{"compound": "ordered SiTe0.5Se1.5", "space_group": "Cm, No. 8", "system": "(20-1) surface plane, Se termination above Se and 2 Si, from the bulk band edges", "method": "r2SCAN+rVV10", "valence band maximum below the vacuum level [eV]": 5.77}